crystal & symmetry & method & result \\
\hline
Ba$_3$Fe$_2$RhO$_9$ & P6$_3$mc & r²SCAN+U shifted to the HSE06 gap & long-wavelength limit of the optical refractive index n$_∞$ 2.88; optical dielectric constant 8.31; optical constant n at 589 nm 2.93; birefringence Δn at long wavelengths 0.315; birefringence Δn at 589 nm 0.360; direct absorption edge (α = 1 μm⁻¹) 1.16 eV \\
graftonite-type manganous phosphate & P2$_1$/c & r²SCAN+U shifted to the HSE06 gap & long-wavelength limit of the optical refractive index n$_∞$ 1.70; optical dielectric constant 2.90; optical constant n at 589 nm 1.72; birefringence Δn at long wavelengths 0.012; birefringence Δn at 589 nm 0.013; Abbe number V$_d$ 58 \\